Relaxed structures from a DFT study of the reaction P(SiH3)3(g) → P(SiH3)2* + SiH3* (dissociative adsorption; P(SiH3)2 goes to the Si adatom and SiH3 to the Si rest atom) at an adatom and the nearest rest atom (bare Si and bare Si) on clean Si(111)-2×2 with adatoms

They can include metastable forms and reference structures, such as a clean host or a free molecule. Learned potentials proposed many of the starting structures, and made any amorphous part.

A slab (H21PSi102), relaxed in r2SCAN+rVV10 with the first 36 atoms held:
124
Lattice="13.3149 0 0 6.6575 11.5311 0 0 0 30" pbc="T T F"
H 0 0 6
H 6.657 0 6
H 3.329 1.922 6
H 9.986 1.922 6
H 6.658 3.844 6
H 13.315 3.844 6
H 3.329 5.766 6
H 9.986 5.766 6
H 6.657 7.687 6
H 13.315 7.687 6
H 9.986 9.609 6
H 16.644 9.609 6
Si 0 0 7.49
Si 6.657 0 7.49
Si 3.329 1.922 7.49
Si 9.986 1.922 7.49
Si 6.658 3.844 7.49
Si 13.315 3.844 7.49
Si 3.329 5.766 7.49
Si 9.986 5.766 7.49
Si 6.657 7.687 7.49
Si 13.315 7.687 7.49
Si 9.986 9.609 7.49
Si 16.644 9.609 7.49
Si 2.219 0 8.275
Si 8.877 0 8.275
Si 5.548 1.922 8.275
Si 12.205 1.922 8.275
Si 2.219 3.844 8.275
Si 8.877 3.844 8.275
Si 5.548 5.766 8.275
Si 12.205 5.766 8.275
Si 8.877 7.687 8.275
Si 15.534 7.687 8.275
Si 5.548 9.609 8.275
Si 12.205 9.609 8.275
Si 2.213 0.004 10.636
Si 5.548 1.922 10.587
Si 12.209 1.922 10.638
Si 15.528 3.839 10.637
Si 8.876 3.851 10.636
Si 5.555 5.77 10.637
Si 12.206 5.766 10.59
Si 8.875 7.684 10.638
Si 15.533 7.69 10.637
Si 5.548 9.609 10.59
Si 12.213 9.605 10.636
Si 15.534 11.523 10.637
Si 4.449 0.019 11.383
Si 7.745 1.922 11.383
Si 4.449 3.825 11.386
Si 11.109 3.865 11.399
Si 14.399 5.766 11.399
Si 4.451 7.71 11.399
Si 11.107 7.665 11.4
Si 7.741 9.609 11.399
Si 17.767 11.51 11.401
Si 1.108 1.92 11.455
Si 7.769 5.767 11.455
Si 14.427 9.606 11.454
Si 4.468 0.043 13.731
Si 7.715 1.917 13.731
Si 4.468 3.793 13.735
Si 14.406 1.918 13.831
Si 11.135 3.904 13.751
Si 7.779 5.78 13.831
Si 14.353 5.763 13.75
Si 11.135 7.619 13.753
Si 4.477 7.749 13.752
Si 7.694 9.605 13.751
Si 14.438 9.588 13.831
Si 17.794 11.463 13.755
Si 9.999 1.917 14.196
Si 16.641 5.77 14.197
Si 9.982 9.596 14.194
Si 3.318 1.917 14.598
Si 6.667 3.851 14.599
Si 13.324 11.516 14.596
Si 13.32 3.838 14.659
Si 9.985 5.761 14.664
Si 6.66 7.681 14.663
Si 13.319 7.687 14.663
Si 16.643 9.606 14.668
Si 6.663 11.53 14.668
Si 10.004 1.906 16.476
Si 3.334 5.768 16.477
Si 9.984 9.591 16.474
Si 3.299 1.917 16.989
Si 6.68 3.865 16.989
Si 13.338 11.49 16.987
Si 13.24 3.948 17.059
Si 10.136 5.77 17.067
Si 13.262 7.547 17.065
Si 6.603 7.801 17.064
Si 16.791 9.591 17.071
Si 6.583 11.404 17.073
Si 8.991 0.095 17.622
Si 5.554 1.912 17.609
Si 12.095 1.909 17.595
Si 8.991 3.732 17.599
Si 15.577 3.982 17.602
Si 5.408 5.793 17.621
Si 15.599 7.579 17.593
Si 8.943 7.779 17.594
Si 12.067 9.553 17.599
Si 8.921 11.379 17.617
Si 12.214 5.752 18.17
Si 5.556 9.595 18.174
Si 10.016 1.925 18.989
Si 16.626 5.777 18.996
Si 9.991 9.576 18.987
P 5.545 1.921 19.947
H 2.472 2.286 20.133
H 7.38 4.411 20.126
H 13.398 10.607 20.175
Si 6.774 0.31 20.986
Si 3.523 1.662 20.964
Si 6.324 3.806 20.964
H 3.314 0.216 21.188
H 8.139 0.841 21.188
H 5.172 4.702 21.198
H 6.876 3.311 22.249
H 6.087 0.121 22.288
H 3.682 2.375 22.256

A slab (H21PSi102, net moment 2 μB), relaxed in r2SCAN+rVV10 with the first 36 atoms held:
124
Lattice="13.3149 0 0 6.6575 11.5311 0 0 0 30" pbc="T T F"
H 0 0 6
H 6.657 0 6
H 3.329 1.922 6
H 9.986 1.922 6
H 6.658 3.844 6
H 13.315 3.844 6
H 3.329 5.766 6
H 9.986 5.766 6
H 6.657 7.687 6
H 13.315 7.687 6
H 9.986 9.609 6
H 16.644 9.609 6
Si 0 0 7.49
Si 6.657 0 7.49
Si 3.329 1.922 7.49
Si 9.986 1.922 7.49
Si 6.658 3.844 7.49
Si 13.315 3.844 7.49
Si 3.329 5.766 7.49
Si 9.986 5.766 7.49
Si 6.657 7.687 7.49
Si 13.315 7.687 7.49
Si 9.986 9.609 7.49
Si 16.644 9.609 7.49
Si 2.219 0 8.275
Si 8.877 0 8.275
Si 5.548 1.922 8.275
Si 12.205 1.922 8.275
Si 2.219 3.844 8.275
Si 8.877 3.844 8.275
Si 5.548 5.766 8.275
Si 12.205 5.766 8.275
Si 8.877 7.687 8.275
Si 15.534 7.687 8.275
Si 5.548 9.609 8.275
Si 12.205 9.609 8.275
Si 2.212 0.004 10.637
Si 5.548 1.922 10.586
Si 12.209 1.922 10.638
Si 15.527 3.84 10.637
Si 8.876 3.852 10.637
Si 5.555 5.77 10.636
Si 12.205 5.766 10.589
Si 8.875 7.685 10.638
Si 15.532 7.691 10.638
Si 5.548 9.609 10.589
Si 12.212 9.606 10.637
Si 15.534 11.523 10.637
Si 4.449 0.02 11.384
Si 7.745 1.922 11.384
Si 4.45 3.824 11.384
Si 11.109 3.866 11.399
Si 14.398 5.766 11.399
Si 4.451 7.711 11.4
Si 11.108 7.664 11.399
Si 7.74 9.609 11.4
Si 17.767 11.508 11.4
Si 14.422 1.922 11.455
Si 7.768 5.768 11.454
Si 14.426 9.607 11.455
Si 4.465 0.049 13.733
Si 7.711 1.923 13.733
Si 4.465 3.798 13.732
Si 14.403 1.923 13.831
Si 11.132 3.909 13.751
Si 7.777 5.786 13.83
Si 14.35 5.767 13.752
Si 11.132 7.624 13.751
Si 17.79 7.754 13.752
Si 7.691 9.61 13.753
Si 14.435 9.592 13.831
Si 17.79 11.467 13.752
Si 9.995 1.923 14.195
Si 16.638 5.776 14.196
Si 9.98 9.602 14.196
Si 3.315 1.923 14.599
Si 6.663 3.857 14.598
Si 13.321 11.52 14.599
Si 0.002 0.003 14.667
Si 13.316 3.842 14.665
Si 9.983 5.766 14.664
Si 6.657 7.685 14.668
Si 13.315 7.691 14.665
Si 16.64 9.611 14.668
Si 9.999 1.92 16.472
Si 16.639 5.781 16.472
Si 9.975 9.601 16.472
Si 3.291 1.926 16.992
Si 6.675 3.878 16.99
Si 13.332 11.5 16.993
Si 13.232 3.962 17.067
Si 10.128 5.781 17.066
Si 13.255 7.559 17.068
Si 6.595 7.813 17.071
Si 16.782 9.601 17.072
Si 19.893 11.417 17.071
Si 8.984 0.111 17.623
Si 5.548 1.924 17.608
Si 12.085 1.924 17.601
Si 8.987 3.739 17.602
Si 15.569 3.996 17.606
Si 5.397 5.806 17.623
Si 15.594 7.584 17.601
Si 8.934 7.792 17.6
Si 12.057 9.567 17.606
Si 8.916 11.385 17.62
Si 12.204 5.767 18.174
Si 5.547 9.61 18.173
Si 10.009 1.935 18.989
Si 16.622 5.782 18.996
Si 9.979 9.585 18.989
P 5.553 1.929 19.946
H 2.477 2.252 20.149
H 7.376 4.426 20.14
H 13.44 10.626 20.157
Si 6.802 0.326 20.974
Si 3.541 1.645 20.975
Si 6.32 3.814 20.971
H 3.352 0.196 21.201
H 8.159 0.872 21.183
H 5.163 4.705 21.203
H 6.113 0.12 22.273
H 3.695 2.36 22.267
H 6.867 3.319 22.259

A slab (H21PSi102), relaxed in r2SCAN+rVV10 with the first 36 atoms held:
124
Lattice="13.3149 0 0 6.6575 11.5311 0 0 0 30" pbc="T T F"
H 0 0 6
H 6.657 0 6
H 3.329 1.922 6
H 9.986 1.922 6
H 6.658 3.844 6
H 13.315 3.844 6
H 3.329 5.766 6
H 9.986 5.766 6
H 6.657 7.687 6
H 13.315 7.687 6
H 9.986 9.609 6
H 16.644 9.609 6
Si 0 0 7.49
Si 6.657 0 7.49
Si 3.329 1.922 7.49
Si 9.986 1.922 7.49
Si 6.658 3.844 7.49
Si 13.315 3.844 7.49
Si 3.329 5.766 7.49
Si 9.986 5.766 7.49
Si 6.657 7.687 7.49
Si 13.315 7.687 7.49
Si 9.986 9.609 7.49
Si 16.644 9.609 7.49
Si 2.219 0 8.275
Si 8.877 0 8.275
Si 5.548 1.922 8.275
Si 12.205 1.922 8.275
Si 2.219 3.844 8.275
Si 8.877 3.844 8.275
Si 5.548 5.766 8.275
Si 12.205 5.766 8.275
Si 8.877 7.687 8.275
Si 15.534 7.687 8.275
Si 5.548 9.609 8.275
Si 12.205 9.609 8.275
Si 2.212 0.003 10.635
Si 5.548 1.922 10.586
Si 12.208 1.921 10.638
Si 15.527 3.839 10.637
Si 8.876 3.851 10.635
Si 5.555 5.769 10.637
Si 12.205 5.765 10.59
Si 8.874 7.683 10.638
Si 15.533 7.689 10.637
Si 5.547 9.609 10.59
Si 12.213 9.604 10.636
Si 15.534 11.522 10.636
Si 4.449 0.018 11.381
Si 7.745 1.922 11.383
Si 4.449 3.825 11.385
Si 11.108 3.865 11.4
Si 14.399 5.765 11.399
Si 4.45 7.71 11.401
Si 11.107 7.665 11.4
Si 7.741 9.608 11.399
Si 17.767 11.509 11.402
Si 14.422 1.92 11.453
Si 7.768 5.766 11.455
Si 14.427 9.605 11.453
Si 4.469 0.043 13.729
Si 7.714 1.918 13.731
Si 4.468 3.793 13.734
Si 14.405 1.917 13.829
Si 11.134 3.904 13.753
Si 7.778 5.778 13.832
Si 14.354 5.761 13.751
Si 11.135 7.619 13.753
Si 4.477 7.748 13.754
Si 7.693 9.605 13.752
Si 14.438 9.586 13.828
Si 17.792 11.463 13.756
Si 9.998 1.917 14.198
Si 16.641 5.769 14.2
Si 9.983 9.597 14.191
Si 3.318 1.917 14.594
Si 6.665 3.849 14.602
Si 13.325 11.515 14.591
Si 13.32 3.836 14.66
Si 9.984 5.761 14.665
Si 6.661 7.679 14.664
Si 13.319 7.686 14.663
Si 16.642 9.606 14.669
Si 6.662 11.53 14.669
Si 10.007 1.902 16.477
Si 3.335 5.768 16.48
Si 9.984 9.584 16.472
Si 3.3 1.915 16.983
Si 6.68 3.864 16.995
Si 13.34 11.488 16.98
Si 13.242 3.945 17.06
Si 10.136 5.767 17.067
Si 13.263 7.544 17.065
Si 6.603 7.799 17.065
Si 16.79 9.59 17.073
Si 6.583 11.403 17.074
Si 8.99 0.093 17.625
Si 5.553 1.906 17.606
Si 12.095 1.909 17.597
Si 8.993 3.73 17.598
Si 15.579 3.979 17.604
Si 5.407 5.792 17.626
Si 15.6 7.577 17.595
Si 8.944 7.777 17.594
Si 12.069 9.551 17.593
Si 8.923 11.377 17.613
Si 12.215 5.749 18.168
Si 5.556 9.593 18.172
Si 10.012 1.928 18.993
Si 16.628 5.774 19.002
Si 9.996 9.581 18.982
P 5.522 1.884 19.946
H 2.444 2.219 20.082
H 7.393 4.333 20.188
H 13.44 10.589 20.156
Si 3.489 1.635 20.948
Si 6.76 0.28 20.987
Si 6.283 3.765 20.979
H 5.137 4.687 21.137
H 3.29 0.197 21.224
H 8.105 0.845 21.229
H 3.624 2.398 22.215
H 6.049 0.053 22.27
H 6.755 3.28 22.3

A slab (H21PSi102, net moment 2 μB), relaxed in r2SCAN+rVV10 with the first 36 atoms held:
124
Lattice="13.3149 0 0 6.6575 11.5311 0 0 0 30" pbc="T T F"
H 0 0 6
H 6.657 0 6
H 3.329 1.922 6
H 9.986 1.922 6
H 6.658 3.844 6
H 13.315 3.844 6
H 3.329 5.766 6
H 9.986 5.766 6
H 6.657 7.687 6
H 13.315 7.687 6
H 9.986 9.609 6
H 16.644 9.609 6
Si 0 0 7.49
Si 6.657 0 7.49
Si 3.329 1.922 7.49
Si 9.986 1.922 7.49
Si 6.658 3.844 7.49
Si 13.315 3.844 7.49
Si 3.329 5.766 7.49
Si 9.986 5.766 7.49
Si 6.657 7.687 7.49
Si 13.315 7.687 7.49
Si 9.986 9.609 7.49
Si 16.644 9.609 7.49
Si 2.219 0 8.275
Si 8.877 0 8.275
Si 5.548 1.922 8.275
Si 12.205 1.922 8.275
Si 2.219 3.844 8.275
Si 8.877 3.844 8.275
Si 5.548 5.766 8.275
Si 12.205 5.766 8.275
Si 8.877 7.687 8.275
Si 15.534 7.687 8.275
Si 5.548 9.609 8.275
Si 12.205 9.609 8.275
Si 2.212 0.004 10.637
Si 5.548 1.922 10.586
Si 12.208 1.922 10.638
Si 15.527 3.84 10.637
Si 8.876 3.852 10.637
Si 5.555 5.77 10.636
Si 12.205 5.766 10.589
Si 8.875 7.685 10.638
Si 15.532 7.691 10.638
Si 5.548 9.609 10.589
Si 12.212 9.605 10.637
Si 15.534 11.523 10.637
Si 4.449 0.019 11.384
Si 7.745 1.922 11.384
Si 4.45 3.824 11.384
Si 11.109 3.866 11.399
Si 14.398 5.766 11.399
Si 4.451 7.711 11.4
Si 11.108 7.664 11.399
Si 7.74 9.609 11.4
Si 17.767 11.508 11.4
Si 14.421 1.922 11.454
Si 7.768 5.768 11.455
Si 14.426 9.607 11.455
Si 4.465 0.049 13.733
Si 7.711 1.924 13.733
Si 4.465 3.799 13.732
Si 14.402 1.923 13.83
Si 11.132 3.909 13.751
Si 7.776 5.785 13.831
Si 14.35 5.766 13.752
Si 11.132 7.624 13.751
Si 17.79 7.753 13.752
Si 7.691 9.61 13.753
Si 14.435 9.591 13.831
Si 17.79 11.467 13.752
Si 9.995 1.923 14.196
Si 16.638 5.776 14.198
Si 9.98 9.602 14.194
Si 3.314 1.924 14.597
Si 6.663 3.857 14.6
Si 13.322 11.52 14.598
Si 0.001 0.003 14.667
Si 13.316 3.842 14.665
Si 9.982 5.766 14.664
Si 6.657 7.685 14.668
Si 13.315 7.691 14.665
Si 16.64 9.611 14.668
Si 9.999 1.92 16.472
Si 16.639 5.78 16.473
Si 9.975 9.6 16.471
Si 3.291 1.927 16.989
Si 6.675 3.877 16.994
Si 13.332 11.5 16.991
Si 13.232 3.961 17.067
Si 10.128 5.78 17.067
Si 13.255 7.558 17.067
Si 6.594 7.812 17.072
Si 16.781 9.6 17.072
Si 19.892 11.417 17.071
Si 8.984 0.111 17.622
Si 5.546 1.922 17.608
Si 12.085 1.923 17.602
Si 8.988 3.738 17.603
Si 15.57 3.996 17.607
Si 5.396 5.806 17.626
Si 15.594 7.583 17.602
Si 8.933 7.791 17.599
Si 12.058 9.567 17.604
Si 8.916 11.385 17.617
Si 12.205 5.766 18.174
Si 18.862 9.61 18.173
Si 10.009 1.934 18.99
Si 16.621 5.782 19
Si 9.98 9.586 18.984
P 5.539 1.914 19.946
H 2.46 2.218 20.121
H 13.47 10.625 20.136
H 7.402 4.373 20.182
Si 6.796 0.313 20.97
Si 3.521 1.635 20.968
Si 6.304 3.792 20.982
H 3.341 0.19 21.223
H 8.14 0.882 21.204
H 5.159 4.708 21.164
H 3.662 2.379 22.244
H 6.095 0.077 22.257
H 6.795 3.296 22.292
